According to PBEsol on rescaled r2SCAN geometries, (111) cleavage through a layer of substitutional Sc on Co sites in cubic CoSi₂ (Fm3̄m) (fluorite prototype, 2.05 Sc/nm² or 1 per 4 primitive cells in the plane, uncharged cell, cleavage between planes with d = 1.53 Å, Si outermost on both fracture surfaces) (remark: not checked against measurements) has a change in relaxed ideal work of fracture per Sc atom (energy at the new surface minus that in the bulk, negative if embrittling) of -1.82 eV, a relaxed (W_sep − W_sep,pure)/W_sep,pure of -17.4 % and an ideal work of separation to form two relaxed surfaces of 2.82 J m-2.